compound & system & theory & remark & result \\
\hline
bare Mo(110) & Cl atom (in Cl4Mo; bonded to Mo, and to Mo of the surface; one of 2 alike) of the adsorbed product of the step MoCl5 → MoCl4* + Cl*, coverage 0.89 per nm² & PBEsol ΔSCF on r²SCAN+rVV10 geometries & its lab check passed, but had no case like this; the product may have lower forms & Fermi-referenced Cl 2p3/2 XPS binding energy calibrated to a single measured peak 198.97 eV \\
bare (111)-oriented rhodium surface & Cl atom (bonded to 3 Rh of the surface; one of 3 alike) of reacted PCl3 (split into P (on Rh) and 3 × Cl (on Rh)), 1.01 nm⁻² coverage & RPBE ΔSCF on r²SCAN+rVV10 geometries & its lab check passed, but had no case like this; other products may be lower & Fermi-referenced Cl 2p3/2 XPS binding energy calibrated to a single measured peak 198.58 eV \\
bare α-Al2O3(0001) & Cl atom (bonded to Al of the surface; one of 3 alike) of reacted PCl3 (split into P (on O) and 3 × Cl (on Al)), coverage 0.73 per nm² & PBEsol ΔSCF on r²SCAN+rVV10 geometries & its lab check passed, but had no case like this; other products may be lower & Cl 2p3/2 BE (vs. E$_{vac}$ of the adsorbate-free surface, one-point calibration to experiment) 203.47 eV \\
hydroxylated α-cristobalite SiO$_2$(101) (single silanols, 4.9 OH/nm²) & Cl atom (in Cl3HMoS; bonded to Mo; one of 3 alike) of the adsorbed product of the step O-MoCl4* + H2S → O-MoCl3(SH)* + HCl (earlier: MoCl5 binds at O-H and loses Cl as HCl), 0.61 nm⁻² coverage & r²SCAN ΔSCF on r²SCAN+rVV10 geometries & its lab check passed, but had no case like this; the product may have lower forms & Cl 2p3/2 BE (vs. E$_{vac}$ of the adsorbate-free surface, one-point calibration to experiment) 204.86 eV \\
OH/H-terminated Ge(100)-(2×1) (one of each per dimer, all OH on the same side of the dimer row) & Cl atom (in ClMoO2; bonded to Mo) of the adsorbed product of the step O-H* + MoO2Cl2 → O-MoO2Cl* + HCl, 0.78 nm⁻² coverage & PBEsol ΔSCF on r²SCAN+rVV10 geometries & its lab check passed, but had no case like this; the product may have lower forms; less sure, as electrons probably drifted into a level that the hole pulls down & Cl 2p3/2 BE (vs. E$_{vac}$ of the adsorbate-free surface, one-point calibration to experiment) 203.77 eV \\
bare Cu(111) & Cl atom (in Cl3MoO; bonded to Mo, and to Cu of the surface) of reacted MoOCl4 (split into Cl3MoO (on Cu) and Cl (on Cu)), coverage 1.14 per nm² & PBEsol ΔSCF on r²SCAN+rVV10 geometries & its lab check passed, but had no case like this; other products may be lower & Fermi-referenced Cl 2p3/2 XPS binding energy calibrated to a single measured peak 198.46 eV \\
bare (110)-oriented tungsten surface & Cl atom (bonded to 3 W of the surface) of reacted ClF3 (split into Cl (on W) and 3 × F (on W)), 0.88 nm⁻² coverage & PBEsol ΔSCF on r²SCAN+rVV10 geometries & its lab check passed, but had no case like this; other products may be lower & Fermi-referenced Cl 2p3/2 XPS binding energy calibrated to a single measured peak 199.70 eV \\
bare (111)-oriented aluminum surface & Cl atom (bonded to Al of the surface; Cl-surface Al 2.09 Å) of the adsorbed product of the step MoO2Cl* → MoO2* + Cl* (earlier: MoO2Cl2 dissociates at its bond to Cl), 0.91 nm⁻² coverage & RPBE ΔSCF on r²SCAN+rVV10 geometries & its lab check passed, but had no case like this; the product may have lower forms & Fermi-referenced Cl 2p3/2 XPS binding energy calibrated to a single measured peak 199.23 eV \\
SiO$_2$/Si(001) & added Cl atom (bonded to 1 Si at 2.03 Å; 2.7 Å into the amorphous SiO2 from the interface) at a Si dangling bond (backed by three O) with added Cl (charge 0; 2.9 Å into the amorphous SiO2 from the interface) in a stack & PBEsol ΔSCF on HSE06 geometries & atoms' shifts narrowly missed their lab check; one small model of the interface & Cl 2p3/2 core-level binding energy referenced to the Si VBM, calibrated against one measured line 200.19 eV \\
bare monoclinic ZrO2(-111) & Cl atom (bonded to 2 Zr of the surface) of reacted AlCl3 (split into AlCl2 (on O and Zr) and Cl (on Zr)), coverage 0.75 per nm² & PBEsol ΔSCF on r²SCAN+rVV10 geometries & its lab check passed, but had no case like this; other products may be lower & Cl 2p3/2 BE (vs. E$_{vac}$ of the adsorbate-free surface, one-point calibration to experiment) 203.33 eV \\
bare Ru(0001) & Cl atom (in Cl3OW; bonded to W, and to 2 Ru of the surface) of reacted WOCl4 (split into Cl3OW (on Ru) and Cl (on Ru)), coverage 0.99 per nm² & PBEsol ΔSCF on r²SCAN+rVV10 geometries & its lab check passed, but had no case like this; other products may be lower & Fermi-referenced Cl 2p3/2 XPS binding energy calibrated to a single measured peak 198.80 eV \\
hydroxylated m-HfO$_2$($\bar{1}$11) with terminal and bridging OH coverages of 2.3 and 2.3 nm⁻² & Cl atom (bonded to Ta; Cl-Ta 2.32 Å; one of 2 alike) of intact adsorbed TaCl5, 0.76 nm⁻² coverage & PBEsol ΔSCF on r²SCAN+rVV10 geometries & its lab check passed, but had no case like this; a bond of the surface opens & Cl 2p3/2 BE (vs. E$_{vac}$ of the adsorbate-free surface, one-point calibration to experiment) 204.04 eV \\
clean (010) face of orthorhombic NiSi (Pnma, shortest axis b) & Cl atom (in Cl3MoO; bonded to Mo, and to Ni of the surface; one of 2 alike) of reacted MoOCl4 (split into Cl3MoO (on Ni and Si) and Cl (on Si)), 0.89 nm⁻² coverage & RPBE ΔSCF on r²SCAN+rVV10 geometries & its lab check passed, but had no case like this; the thin slab distorts; the surface is metastable, as it has a lower form; other products may be lower & Fermi-referenced Cl 2p3/2 XPS binding energy calibrated to a single measured peak 198.15 eV \\
fluorine-terminated silicon (111) with one fluorine atom on each outermost silicon atom & Cl atom (bonded to Si of the surface) of reacted HfCl4 (split into Cl3FHf (with F from the slab, on F) and Cl (on Si)), 0.87 nm⁻² coverage & HSE06 ΔSCF on r²SCAN+rVV10 geometries & its lab check passed, but had no case like this; an idealized termination; other products may be lower & Cl 2p3/2 BE (vs. E$_{vac}$ of the adsorbate-free surface, one-point calibration to experiment) 205.39 eV \\
bare RuAl(110) surface & Cl atom (bonded to Al and 2 Ru of the surface; one of 3 alike) of reacted Si2Cl6 (split into Cl3Si2 (on Ru) and 3 × Cl (on Al and Ru)), 1.00 nm⁻² coverage & RPBE ΔSCF on r²SCAN+rVV10 geometries & its lab check passed, but had no case like this; other products may be lower & Fermi-referenced Cl 2p3/2 XPS binding energy calibrated to a single measured peak 199.03 eV \\
bare (111)-oriented iridium surface & Cl atom (bonded to 3 Ir of the surface) of reacted GaCl3 (split into Cl2Ga (on Ir) and Cl (on Ir)), 0.98 nm⁻² coverage & RPBE ΔSCF on r²SCAN+rVV10 geometries & its lab check passed, but had no case like this; other products may be lower & Fermi-referenced Cl 2p3/2 XPS binding energy calibrated to a single measured peak 198.84 eV \\